First-principles data

- diffusion of the pair of substitutional Ru and a vacancy on Al sites along the Σ5 (310)[001] symmetric tilt grain boundary in CsCl-type IrAl: RPBE (remark: not checked against measurements; not relaxed in its magnetic state) segregation energy from the same defect in bulk IrAl (negative if bound) -0.75 eV